{"compound": "cubic Cu₁₂Sb₄S₁₃", "space_group": "I-43m, cubic", "method": "DFT-r2SCAN", "mean Cu Bader volume [Å3]": 13.7, "mean Sb Bader volume [Å3]": 23.4, "mean S Bader volume [Å3]": 22.2}